DFT results

At the PBEsol ΔSCF on r2SCAN+rVV10 geometries level, a surface Rh atom (bonded to H and 9 Rh, and to Si of the adsorbate; 0.1 Å above the adsorbate-free surface's top heavy atom) beside reacted SiH2 (split into SiH (on Rh) and H (on Rh)) on clean Rh(111) (coverage 1.01 × 10¹⁴ cm⁻²) (remark: its lab check passed, but had no case like this; other products may be lower) shows a Rh 3d5/2 core-level binding energy relative to E_F (calibrated against one experimental peak) of 306.96 eV and a ΔBE(Rh 3d5/2) vs. the substrate peak of -0.26 eV.